DFT results

- amorphous indium gallium zinc oxide with an atomic ratio of In:Ga:Zn = 4:2:3, metal atom (of those within 4 Å) whose 1s level changes most at an O vacancy (charge +2): HSE06 ΔSCF on r²SCAN geometries (remark: not checked against measurements; a learned potential made the glass; some sites include a lasting rearrangement of the glass) 1σ scatter in ΔEB(In 3d) over 11 sites where the atom is In 0.24 eV